According to PBE0, Be1 O3 Si1 (#39) has an atomic volume of 10.6 A^3/atom.
According to DFT (r2SCAN), Sc2Cu3Si (P63/mmc) has an atomic volume of 14.7 A^3/atom.